Task: estimate the HSE06 result for MoSeTe (P-3m1).
Answer: calculated band gap 0.00 eV

Task: estimate the PBEsol result for AgCd2InS4 (I-42m) (under biaxial strain of -3% in the (001) plane) (remark: without LO-TO splitting).
Answer: highest zone-center phonon 315 cm-1